Calculated properties

formation of Mo(PF₃)₅* and PF₃* from Mo(PF₃)₆* on the (110) facet of Mo already carrying 1.7 PF₃* per nm², cell cross-section 1.75 nm^2 / RPBE//rev-vdW-DF2 (remark: a lower path, on which other bonds change too, may exist; only an estimate, as no saddle converged) / energy of the transition state relative to the gas-phase reactant 2.79 eV
loss of one O atom from adsorbed HCOOH to the Ru(0001) surface, leaving CHOH* and O*, at a CH₂CHCHCH₂ precoverage of 2.0 per nm², cell cross-section 1.02 nm^2 / r2SCAN+rVV10//rev-vdW-DF2 (remark: the same calculation in rev-vdW-DF2 missed its lab check on clean surfaces' barriers; any barrier to entering the layer is left out) / energy of the transition state relative to the gas-phase reactant -0.21 eV